DFT results

Formula	Space group	Theory	Energy of mixing from Mo3Rh and Mo3Pb in the Pm-3n structure [meV/atom]
Mo₆RhPb	Pm-3	RPA@r2SCAN	20.29